Simulation summary

gaseous WEtCl5, name: pentachloro(ethyl)tungsten by ωB97M-V//ωB97X-D3(BJ) (remark: not checked against measurements; far from the other functionals) → electron affinity (adiabatic) 3.97 eV, E(neutral) − E(anion) at the anion's equilibrium geometry 4.22 eV
gaseous N2F2, name: difluorodiazene by CCSD(T)//ωB97X-D3(BJ) (remark: not checked against measurements) → adiabatic electron affinity (AEA) with the anion as a loose complex of fragments 2.88 eV, VDE (fragmented anion, loosely held together) 3.94 eV
gaseous S(OMe), name: methoxosulfur by ωB97M-V//ωB97X-D3(BJ) (remark: not checked against measurements) → electron affinity (adiabatic) 1.66 eV
gaseous MoCpH(CO)3, name: tricarbonyl(cyclopentadienyl)hydridomolybdenum by ωB97M-V//ωB97X-D3(BJ) (remark: not checked against measurements; far from the other functionals) → EA (adiabatic, to the rearranged anion) 0.14 eV
gaseous C2F5Br, name: bromopentafluoroethane by B2GP-PLYP-D3(BJ)//ωB97X-D3(BJ) (remark: not checked against measurements) → electron affinity (adiabatic) 1.06 eV, E(neutral) − E(anion) at the anion's equilibrium geometry 3.32 eV
gaseous AlMe2(Me-amd), name: (N,N'-dimethylacetamidinato)dimethylaluminium by PBE0-D3(BJ)//ωB97X-D3(BJ) (remark: not checked against measurements; the ion is at best metastable; a dipole-bound anion wouldn't show in this basis) → electron affinity (adiabatic) -0.61 eV
gaseous CF3CFCF2OCFCF2 by ωB97M-V//ωB97X-D3(BJ) (remark: not checked against measurements) → EA (adiabatic, to the rearranged anion) 3.65 eV
gaseous SiH2(CF3), name: dihydrido(trifluoromethyl)silicon by PBE0-D3(BJ)//ωB97X-D3(BJ) (remark: this method's mean absolute error is over its lab check's limit) → electron affinity (adiabatic) 2.10 eV
gaseous SiMe2(nBu), name: butyldimethylsilicon by B2GP-PLYP-D3(BJ)//ωB97X-D3(BJ) → electron affinity (adiabatic) 0.85 eV
gaseous Co(NO)(CNMe), name: (methyl isocyanide)(nitrosyl)cobalt by ωB97M-V//ωB97X-D3(BJ) (remark: not checked against measurements; spin-contaminated) → electron affinity (adiabatic) 1.00 eV
gaseous SnMe3(NHtBu), name: (tert-butylamido)trimethyltin by ωB97M-V//ωB97X-D3(BJ) (remark: not checked against measurements; the ion is at best metastable) → electron affinity (adiabatic) -0.58 eV, E(neutral) − E(anion) at the anion's equilibrium geometry 0.93 eV
gaseous CH2ClCH2 by ωB97M-V//ωB97X-D3(BJ) (remark: not checked against measurements) → adiabatic electron affinity (AEA) with the anion as a loose complex of fragments 2.95 eV
gaseous Ru(OH)3, name: trihydroxoruthenium by B2GP-PLYP-D3(BJ)//ωB97X-D3(BJ) (remark: not checked against measurements; a ground state's spin is unsure) → electron affinity (adiabatic) 1.44 eV, E(neutral) − E(anion) at the anion's equilibrium geometry 1.50 eV
gaseous SiF2I2, name: difluorodiiodosilane by r2SCAN-D4//ωB97X-D3(BJ) (remark: not checked against measurements) → electron affinity (adiabatic) 1.53 eV, E(neutral) − E(anion) at the anion's equilibrium geometry 2.77 eV
gaseous WO(OH)(OtBu), name: (tert-butoxo)(hydroxo)oxotungsten by ωB97M-V//ωB97X-D3(BJ) (remark: not checked against measurements) → electron affinity (adiabatic) 0.63 eV
gaseous IrH(PF3), name: hydrido(trifluorophosphine)iridium by r2SCAN-D4//ωB97X-D3(BJ) (remark: not checked against measurements; includes a large, rough spin-orbit shift) → electron affinity (adiabatic) 2.19 eV
gaseous Se(NHMe)2, name: bis(methylamido)selenium by r2SCAN-D4//ωB97X-D3(BJ) (remark: not checked against measurements; the ion is at best metastable) → adiabatic electron affinity (AEA) with the anion as a loose complex of fragments -0.10 eV, VDE (fragmented anion, loosely held together) 1.98 eV
gaseous Mo(NtBu)Cl2, name: (tert-butylimido)dichloromolybdenum by B2GP-PLYP-D3(BJ)//ωB97X-D3(BJ) (remark: not checked against measurements; a ground state's spin is unsure) → electron affinity (adiabatic) 1.55 eV
gaseous GeHPh, name: hydrido(phenyl)germanium by ωB97M-V//ωB97X-D3(BJ) (remark: not checked against measurements) → electron affinity (adiabatic) 1.06 eV
gaseous Ti(SH)2, name: bis(sulfanyl)titanium by PBE0-D3(BJ)//ωB97X-D3(BJ) (remark: not checked against measurements; a ground state's spin is unsure) → electron affinity (adiabatic) 1.15 eV
gaseous ScH(NHMe), name: hydrido(methylamido)scandium by ωB97M-V//ωB97X-D3(BJ) (remark: not checked against measurements) → electron affinity (adiabatic) 0.62 eV
gaseous TaCl3(dmp), name: trichloro(3-dimethylaminopropyl)tantalum by ωB97M-V//ωB97X-D3(BJ) (remark: not checked against measurements) → electron affinity (adiabatic) 1.18 eV
gaseous C2F, name: fluoroethynyl radical by r2SCAN-D4//ωB97X-D3(BJ) (remark: this method's mean absolute error is over its lab check's limit) → electron affinity (adiabatic) 2.99 eV
gaseous ZnEt(OEt), name: ethoxo(ethyl)zinc by ωB97M-V//ωB97X-D3(BJ) (remark: not checked against measurements; the ion is at best metastable) → electron affinity (adiabatic) -0.13 eV, E(neutral) − E(anion) at the anion's equilibrium geometry 0.76 eV